DFT results

indium gallium zinc oxide (InGaZnO4) (P2/m), osmium on the gallium site (Os_Ga), with its cations ordered, net spin 1 μB at charge +2 and 0 μB at charge +1; HSE06 + one-dimensional multiphonon theory (remark: the spin is unsure; other routes probably dominate; such values missed their lab check badly, and real capture can be far faster); electron-capture cross section of the +2 charge state at 300 K, direct multiphonon process: 9.3e-17 cm²; electron-capture cross section of the +2 charge state at 150 K, direct multiphonon process: 2e-16 cm²; electron-capture cross section of the +2 charge state at 450 K, direct multiphonon process: 5.7e-17 cm²; nonradiative electron capture coefficient at 300 K, direct multiphonon emission, for a center initially in charge state +2: 2.2e-09 cm³/s; local Arrhenius activation energy of the electron-capture cross-section σ_n at about 300 K, trap charge +2 before capture: -0.03 eV